Simulation summary

rutile GeO2 (P42/mnm) with a 1.04% F fraction on the O sublattice (7.5×10²⁰ cm⁻³), periodic array of neutral dopants, at the undoped r2SCAN lattice, no spin-orbit coupling by TASK on r2SCAN geometries (remark: not checked against measurements) -> electron Fermi energy (EF − Ec) from the unperturbed host band structure at the same carrier concentration 0.834 eV, rigid-band DOS at EF of the host at the same n-type carrier concentration 1.6e+21 per eV per cm³
cubic ZnS (F-43m) with a 1.56% Al fraction on the Zn sublattice (4.0×10²⁰ cm⁻³), periodic array of neutral dopants, at the undoped r2SCAN lattice, no spin-orbit coupling by TASK on r2SCAN geometries (remark: not checked against measurements) -> εF − εc for the undoped host with a jellium background at matched electron concentration 0.641 eV
wurtzite CdS (P63mc) with In on 6.25% of the Cd sites (1.2×10²¹ cm⁻³), periodic array of neutral dopants, at the undoped r2SCAN+rVV10 lattice, no spin-orbit coupling by HSE06 on r2SCAN geometries (remark: not checked against measurements) -> electron Fermi energy (EF − Ec) from the unperturbed host band structure at the same carrier concentration 1.377 eV, rigid-band DOS at EF of the host at the same n-type carrier concentration 2.2e+21 per eV per cm³
AlN (P63mc) with O on 2.78% of the N sites (1.3×10²¹ cm⁻³), periodic array of neutral dopants, at the undoped r2SCAN lattice, no spin-orbit coupling by TASK on r2SCAN geometries (remark: not checked against measurements; the sampled k-points may miss some valleys) -> εF − εc for the undoped host with a jellium background at matched electron concentration 0.826 eV
Pmc21 MgZnO2 doped with 2.6×10^21 cm^-3 Al on Mg sites (12.5% substitution), ordered alloy, periodic array of neutral dopants, at the undoped r2SCAN lattice, no spin-orbit coupling by LAK on r2SCAN geometries (remark: not checked against measurements) -> electron Fermi energy (EF − Ec) from the unperturbed host band structure at the same carrier concentration 1.553 eV, rigid-band DOS at EF of the host at the same n-type carrier concentration 3.4e+21 per eV per cm³
InGaZnO4:Sc (R3m) at a doping concentration of 7.7×10²⁰ cm⁻³ (6.25% of Zn replaced), crystal with Ga and Zn in separate layers, periodic array of neutral dopants, at the undoped r2SCAN lattice, no spin-orbit coupling by TASK on r2SCAN geometries (remark: not checked against measurements) -> electron Fermi energy (EF − Ec) from the unperturbed host band structure at the same carrier concentration 0.918 eV, rigid-band DOS at EF of the host at the same n-type carrier concentration 1.5e+21 per eV per cm³
F-43m phase of AlP with Se-for-P substitution at 6.25% of the P positions (doping level 1.5×10²¹ cm⁻³), periodic array of neutral dopants, at the undoped r2SCAN lattice, no spin-orbit coupling by r2SCAN (remark: not checked against measurements) -> εF − εc for the undoped host with a jellium background at matched electron concentration 0.521 eV
cubic SrTiO3 (Pm-3m) doped with F on 2.08% of the O sites (1.0×10²¹ cm⁻³), periodic array of neutral dopants, at the undoped r2SCAN lattice, no spin-orbit coupling by TASK on r2SCAN geometries (remark: not checked against measurements; forms that distort the whole host were lower) -> εF − εc for the undoped host with a jellium background at matched electron concentration 0.140 eV
H-doped Zn2SnO4 (P4122), 3.12% H_O, 1.5×10²¹ cm⁻³, periodic array of neutral dopants, site beside 3 Zn and 1 Sn, at the undoped r2SCAN lattice, site symmetry 1, no spin-orbit coupling by HSE06 on r2SCAN geometries (remark: not checked against measurements; the Fermi level is uncertain) -> penetration of the Fermi level into the conduction band 1.113 eV
Pmc21 MgZnO2 doped with 2.6×10^21 cm^-3 Al on Zn sites (12.5% substitution), ordered alloy, periodic array of neutral dopants, at the undoped r2SCAN lattice, no spin-orbit coupling by r2SCAN (remark: not checked against measurements) -> electron Fermi energy (EF − Ec) from the unperturbed host band structure at the same carrier concentration 1.563 eV, rigid-band DOS at EF of the host at the same n-type carrier concentration 3.4e+21 per eV per cm³
InGaZnO4:Ce (R3m, 11.1% substitution on the Zn site, [Ce] = 1.4×10²¹ cm⁻³), crystal with Ga and Zn in separate layers, periodic array of neutral dopants, at the undoped r2SCAN lattice, no spin-orbit coupling by TASK on r2SCAN geometries (remark: not checked against measurements) -> electron Fermi energy (EF − Ec) from the unperturbed host band structure at the same carrier concentration 1.249 eV, rigid-band DOS at EF of the host at the same n-type carrier concentration 2.1e+21 per eV per cm³
Cl-doped α-Ga2O3 (space group R-3c), 1.04% Cl on the O sublattice, 6.5×10²⁰ cm⁻³, periodic array of neutral dopants, at the undoped r2SCAN lattice, no spin-orbit coupling by LAK on r2SCAN geometries (remark: not checked against measurements) -> electron Fermi energy (EF − Ec) from the unperturbed host band structure at the same carrier concentration 0.864 eV, rigid-band DOS at EF of the host at the same n-type carrier concentration 1.3e+21 per eV per cm³
cubic SrTiO3 (Pm-3m) doped with F on 4.17% of the O sites (2.1×10²¹ cm⁻³), periodic array of neutral dopants, at the undoped r2SCAN lattice, no spin-orbit coupling by TASK on r2SCAN geometries (remark: not checked against measurements; forms that distort the whole host were lower) -> penetration of the Fermi level into the conduction band 0.192 eV
Te-substituted Si3Ge (P-4m2, 1.04% of Si atoms replaced, dopant density 3.8×10²⁰ cm⁻³), ordered alloy, periodic array of neutral dopants, site beside 2 Si and 2 Ge, at the undoped r2SCAN lattice, site symmetry mm2, no spin-orbit coupling by r2SCAN (remark: not checked against measurements; another form is close in energy, and other methods may prefer it; the sampled k-points may miss some valleys) -> εF − εc for the undoped host with a jellium background at matched electron concentration 0.399 eV
Al_Zn-doped MgZnO2 (Pmc2_1, 3.12% of Zn sites, 6.6×10^20 cm^-3), ordered alloy, periodic array of neutral dopants, at the undoped r2SCAN lattice, no spin-orbit coupling by r2SCAN (remark: not checked against measurements) -> εF − εc for the undoped host with a jellium background at matched electron concentration 0.754 eV
rutile GeO2:Cl (P42/mnm) with Cl_O on 2.08% of O sites, 1.5×10²¹ cm⁻³, periodic array of neutral dopants, at the undoped r2SCAN lattice, no spin-orbit coupling by LAK on r2SCAN geometries (remark: not checked against measurements) -> electron Fermi energy (EF − Ec) from the unperturbed host band structure at the same carrier concentration 1.263 eV, rigid-band DOS at EF of the host at the same n-type carrier concentration 2.3e+21 per eV per cm³
α-Ga2O3 (R-3c) doped with Nb on 3.12% of the Ga sites (1.3×10²¹ cm⁻³), periodic array of neutral dopants, at the undoped r2SCAN lattice, no spin-orbit coupling by r2SCAN (remark: not checked against measurements; the band is ill-defined, so it's taken as rigid; dopant states pin the Fermi level, so the carrier count is an estimate) -> penetration of the Fermi level into the conduction band 0.384 eV
ZnO (P63mc) with H on 1.39% of the O sites (5.9×10²⁰ cm⁻³), periodic array of neutral dopants, at the undoped r2SCAN lattice, no spin-orbit coupling by r2SCAN (remark: not checked against measurements) -> electron Fermi energy (EF − Ec) from the unperturbed host band structure at the same carrier concentration 0.869 eV, rigid-band DOS at EF of the host at the same n-type carrier concentration 1.4e+21 per eV per cm³
InAlP2 (P-4m2) with Se on 3.12% of the P sites (6.8×10²⁰ cm⁻³), ordered alloy, periodic array of neutral dopants, at the undoped r2SCAN lattice, no spin-orbit coupling by HSE06 on r2SCAN geometries (remark: not checked against measurements; the sampled k-points may miss some valleys) -> penetration of the Fermi level into the conduction band 0.292 eV
GaN (P63mc) with Hf on 6.25% of the Ga sites (2.7×10²¹ cm⁻³), periodic array of neutral dopants, at the undoped r2SCAN lattice, no spin-orbit coupling by HSE06 on r2SCAN geometries (remark: not checked against measurements; the Fermi level is uncertain) -> penetration of the Fermi level into the conduction band 1.889 eV
ZnTe (F-43m) with Br on 6.25% of the Te sites (1.1×10²¹ cm⁻³), periodic array of neutral dopants, at the undoped r2SCAN+rVV10 lattice, no spin-orbit coupling by HSE06 on r2SCAN geometries (remark: not checked against measurements; the sampled k-points may miss some valleys) -> εF − εc for the undoped host with a jellium background at matched electron concentration 0.724 eV
Si-substituted InAlP2 (P-4m2, 3.12% of In atoms replaced, dopant density 3.4×10²⁰ cm⁻³), ordered alloy, periodic array of neutral dopants, at the undoped r2SCAN lattice, no spin-orbit coupling by TASK on r2SCAN geometries (remark: not checked against measurements; the band is ill-defined at some k-points; the sampled k-points may miss some valleys) -> penetration of the Fermi level into the conduction band 0.029 eV
Ta_Sn-doped Zn2SnO4 (P4122) at 6.25% Sn-site occupancy, 7.7×10²⁰ cm⁻³, periodic array of neutral dopants, at the undoped r2SCAN lattice, no spin-orbit coupling by TASK on r2SCAN geometries (remark: not checked against measurements) -> εF − εc for the undoped host with a jellium background at matched electron concentration 0.893 eV
F-43m phase of AlP with Te-for-P substitution at 6.25% of the P positions (doping level 1.5×10²¹ cm⁻³), periodic array of neutral dopants, at the undoped r2SCAN lattice, no spin-orbit coupling by TASK on r2SCAN geometries (remark: not checked against measurements) -> penetration of the Fermi level into the conduction band 0.492 eV
Ge_Zn-doped Zn2SnO4 (P4122) at 3.12% Zn-site occupancy, 7.7×10²⁰ cm⁻³, periodic array of neutral dopants, site beside 6 O, at the undoped r2SCAN lattice, site symmetry 2, no spin-orbit coupling by r2SCAN (remark: not checked against measurements; another form is close in energy, and other methods may prefer it) -> εF − εc for the undoped host with a jellium background at matched electron concentration 1.388 eV
cubic BN (F-43m) doped with Se on 1.56% of the N sites (1.3×10²¹ cm⁻³), periodic array of neutral dopants, at the undoped r2SCAN lattice, no spin-orbit coupling by LAK on r2SCAN geometries (remark: not checked against measurements) -> εF − εc for the undoped host with a jellium background at matched electron concentration 0.468 eV
wz-CdSe (P6_3mc) with In substituting on 6.25% of the Cd sites, 1.1×10²¹ cm⁻³, periodic array of neutral dopants, at the undoped r2SCAN+rVV10 lattice, no spin-orbit coupling by LAK on r2SCAN geometries (remark: not checked against measurements) -> electron Fermi energy (EF − Ec) from the unperturbed host band structure at the same carrier concentration 1.420 eV, rigid-band DOS at EF of the host at the same n-type carrier concentration 2.1e+21 per eV per cm³
P6₃mc phase of ZnO with 1.39% of its zinc atoms replaced by titanium (5.9×10²⁰ cm⁻³), periodic array of neutral dopants, at the undoped r2SCAN lattice, no spin-orbit coupling by TASK on r2SCAN geometries (remark: not checked against measurements) -> electron Fermi energy (EF − Ec) from the unperturbed host band structure at the same carrier concentration 1.139 eV, rigid-band DOS at EF of the host at the same n-type carrier concentration 2e+21 per eV per cm³
heavily doped InP (F-43m) with 3.12% substitution of In by Zr ([Zr] = 6.1×10²⁰ cm⁻³), periodic array of neutral dopants, at the undoped r2SCAN+rVV10 lattice, site symmetry -42m, no spin-orbit coupling by r2SCAN (remark: not checked against measurements; another form is close in energy, and other methods may prefer it; the band is ill-defined at some k-points; dopant states pin the Fermi level, so the carrier count is an estimate) -> penetration of the Fermi level into the conduction band 0.186 eV
In2O3:Zr (Ia-3, [Zr] = 4.8×10²⁰ cm⁻³, 1.56% of In sites), periodic array of neutral dopants, site beside 6 O, at the undoped r2SCAN lattice, site symmetry 2, no spin-orbit coupling by r2SCAN (remark: not checked against measurements; another form is close in energy, and other methods may prefer it) -> electron Fermi energy (EF − Ec) from the unperturbed host band structure at the same carrier concentration 0.845 eV, rigid-band DOS at EF of the host at the same n-type carrier concentration 1.1e+21 per eV per cm³
AlAs (F-43m) with Te on 1.56% of the As sites (3.4×10²⁰ cm⁻³), periodic array of neutral dopants, at the undoped r2SCAN lattice, no spin-orbit coupling by HSE06 on r2SCAN geometries (remark: not checked against measurements) -> electron Fermi energy (EF − Ec) from the unperturbed host band structure at the same carrier concentration 0.224 eV, rigid-band DOS at EF of the host at the same n-type carrier concentration 2.5e+21 per eV per cm³
InGaZnO4 (R3m) with Zr on 4% of the Zn sites (4.9×10²⁰ cm⁻³), crystal with Ga and Zn in separate layers, periodic array of neutral dopants, at the undoped r2SCAN lattice, no spin-orbit coupling by r2SCAN (remark: not checked against measurements) -> electron Fermi energy (EF − Ec) from the unperturbed host band structure at the same carrier concentration 1.135 eV, rigid-band DOS at EF of the host at the same n-type carrier concentration 1.7e+21 per eV per cm³